{"compound": "a-Hf0.9La0.1O1.95/GaN", "method": "r2SCAN with hybrid band edges", "remark": "a learned potential made the glass", "hole injection barrier [eV]": 1.165}
{"compound": "TiS2 (0001) with a SiB3 (010) overlayer", "method": "r2SCAN+rVV10 with HSE06 band edges", "barrier height for holes going from SiB3 to TiS2 [eV]": -0.65, "barrier height for electrons going from TiS2 to SiB3 [eV]": 0.92}
{"compound": "amorphous Mg0.8Hf0.2O1.2 on 4H-SiC", "method": "dielectric-dependent PBE0", "remark": "a learned potential made the glass", "computed insulator band gap [eV]": 5.937}
{"compound": "Os on BP(110)", "method": "r2SCAN with HSE06 band edges", "remark": "this method failed a lab check: a barrier's change between two contacts on one III–V crystal; this method failed a lab check: a barrier's change between two nitrides or other such compounds on Si or Ge", "Ec − EF at the interface [eV]": 1.18, "EF − Ev at the interface [eV]": 0.77}